{"formula": "loss of H from the side group of cyclo[C(C(C)(CH))CCC(CH3)(O)CHCH]* to the surface, giving cyclo[C(C(C)2)CCC(CH3)(O)CHCH]* + H*, on Ru(10-11)", "xc": "harmonic transition-state theory on optB88-vdW//rev-vdW-DF2", "remark": "the same calculation in rev-vdW-DF2 missed its lab check on barriers", "lg(k_fwd/s⁻¹) at 200 °C": 3.7, "lg(k_fwd/s⁻¹) at 300 °C": 5.3, "lg(k_fwd/s⁻¹) at 400 °C": 6.5, "log₁₀(k_−1/s⁻¹), reverse step, per site with θ = 1 for each reacting adsorbate, T = 300 °C": 7.2}
{"formula": "reaction 3 Rh(C2H4)2Cp(g) + 2 Si2H6(g) → Rh3Si4(s) + 3 CpH(g) + 6 C2H4(g) + 9/2 H2(g)", "xc": "rev-vdW-DF2", "remark": "this method missed its lab check, putting depositions too far uphill", "ΔE_rxn (electronic) [eV]": -4.93, "thermodynamic driving force as ΔG of reaction at 200 °C, each gas at 1 bar [eV]": -10.57, "thermodynamic driving force as ΔG of reaction at 300 °C, each gas at 1 bar [eV]": -11.67, "thermodynamic driving force as ΔG of reaction at 400 °C, each gas at 1 bar [eV]": -12.76}
{"formula": "a-In-Ga-O (cation ratio In:Ga = 1:5)", "case": "O atom (bonded to 3 Ga; 3.54 Å from the defect) at an O vacancy (charge 0; the missing O was bonded to 3 Ga; nearest metals Ga at 1.4 Å, Ga at 1.5 Å, Ga at 2.3 Å, Ga at 2.7 Å and Ga at 3.4 Å)", "xc": "r2SCAN", "remark": "such values missed their lab check; a learned potential made the glass; includes a lasting rearrangement of the glass", "electric quadrupole coupling constant C_Q of the O-17 nucleus [MHz]": 6.10, "quadrupolar asymmetry parameter ηQ": 0.46}
{"formula": "near-interface Si dangling bond with two Si neighbours and one O neighbour in Al:HfO2/SiO2/Si(001)", "case": "0.5 Å into the Si from interface 4, the lower (001) face of Si against SiO2, Fermi level at the VBM of Si, against H2 molecules", "xc": "HISS", "remark": "one site in one model; not checked against measurements", "formation energy starting from the H-saturated site, charge state q = +1 [eV]": 1.06, "formation energy starting from the H-saturated site, charge state q = 0 [eV]": 1.45, "formation energy starting from the H-saturated site, charge state q = -1 [eV]": 2.94}
{"formula": "the reaction Mo(N(CH3)2)4* → Mo(CH3NCH2)(N(CH3)2)3* + H* on Mo(110) precovered with 9.1 C per nm²", "case": "1.75 nm² cell", "xc": "rev-vdW-DF2", "remark": "this method missed its lab check on clean surfaces' barriers; the surface itself rearranges; the layer rearranges into a lower form than its reference; it may split as it lands; the layer has a lower arrangement that the search missed; counts from the reactant's rearranged layer; may include a further rebuilding of the surface", "ETS − EIS, with the adsorbed reactant as initial state [eV]": 0.81}
{"formula": "4H-SiC", "case": "Ni incorporated on the Si sublattice, 4H polytype, charge 0, spin 1, on the hexagonal site of Si, about Cs symmetry, nucleus: C with 4 Si at 1.88 to 1.89 Å, 4.75 Å from the atom with the most spin", "xc": "r2SCAN on HSE06 geometries", "∫(ρ↑ − ρ↓) dV over the atom's Voronoi cell [electrons]": 0.023}
{"formula": "gas-phase electron-impact dissociative ionization MoF5(NH2) + e⁻ → F⁺ + MoF4(NH2) + 2e⁻", "xc": "ωB97M-V//ωB97X-D3(BJ)", "remark": "not checked against measurements", "thermodynamic threshold (T = 0 K) [eV]": 20.46}
{"formula": "gaseous n-C3F7OCH3", "case": "name: heptafluoropropyl methyl ether", "xc": "ωB97X-D3(BJ)", "zero-point vibrational energy (ZPVE) [eV]": 2.257}
{"formula": "baddeleyite (ZrO2)", "case": "As incorporated on the O sublattice, charge -1, on the O site with 3 Zr at 2.05 to 2.16 Å, atom: O with 3 Zr at 2.09 to 2.20 Å and 1 O at 2.67 Å, 2.7 Å from the defect", "xc": "PBEsol ΔSCF on r2SCAN geometries", "remark": "such values missed their lab check", "O 1s core-level shift relative to the same site in the perfect crystal [eV]": -0.60, "ΔEB(O 1s) relative to the perfect-crystal O site average [eV]": -0.82}
{"formula": "gas-phase reaction Al(iPrCp)3 → Al(iPrCp)2 + iPrCp", "xc": "r2SCAN-D4//PBE0-D3(BJ)", "remark": "not checked against measurements", "bond dissociation enthalpy (BDE) at 298 K [kJ/mol]": 254.7}
{"formula": "BBB_ads → B2_ads + B_ads on silicon-terminated CoSi2(111)", "xc": "RPBE//rev-vdW-DF2", "remark": "a pose that displaces a surface atom is lower; the saddle has no imaginary mode on a rigid slab; the surface itself rearranges; a lower path, on which other bonds change too, may exist", "ETS − EIS, with the adsorbed reactant as initial state [eV]": 0.85}
{"formula": "gaseous Cu(thd)2", "case": "from the crystal with space group P21/c, 2 formula units per primitive cell", "xc": "r2SCAN on an unrelaxed geometry taken from a crystal", "energy of the S = 3/2 state relative to the S = 1/2 state [kJ/mol]": 288}
{"formula": "reactant complex of the gas-phase reaction MoO2Br2 + SiH(OSiH3)3 → MoO2(Si(OSiH3)3)Br + HBr", "case": "singlet; second reactant: a molecular model of a hydride; surface modeled: silica", "xc": "ωB97X-D3(BJ)", "relative entropy at 298 K and 1 bar (vs. separated reactants) [J/(mol K)]": -190.4, "bond length d_Mo–O of the additional bond between the two reacting species [angstrom]": 2.44, "Mo–O Mayer BO (additional inter-reactant bond)": 0.17, "Σq_Hirshfeld (atoms of reactant 1) [e]": 0.02}
{"formula": "clean Co(0001)", "case": "reaction Hf(NMe2)4 → C8H23HfN4* + H* (by C-H scission; Hf(NMe2)4 = tetrakis(dimethylamido)hafnium) at a full inhibitor layer of (dimethylamino)trimethylsilane (bound by SiMe3(NMe2) → SiC5H14N* + ½ H2; 2.0 per nm²), less one molecule per cell,, 1.47 nm² cell, gas at 10 Pa", "xc": "transition-state theory on optB88-vdW//r2SCAN+rVV10", "remark": "not checked against measurements; an unconfirmed saddle; with estimated vibrations", "Arrhenius activation energy of the reaction from the adsorbed state at 250 °C [eV]": 0.66, "log10 of the rate constant from the adsorbed state in s⁻¹ at 250 °C": 3.6, "lg(k_rev/s⁻¹), T = 250 °C": 1.9, "log10 of the reaction probability per surface collision at 250 °C": -3.4}
{"formula": "HF adsorbed on α-cristobalite SiO2(101) with 4.9 Cl per nm²", "case": "coverage 0.61 per nm², intact", "xc": "rev-vdW-DF2//r2SCAN+rVV10", "remark": "not checked against measurements", "E_ads (negative for stable adsorption) [eV]": -0.20}
{"formula": "*H2O → *OH + *H on the Co/Si-terminated CoSi(100) facet", "xc": "optB88-vdW//rev-vdW-DF2", "remark": "not checked against measurements", "ΔrE for separately adsorbed species [eV]": -0.42}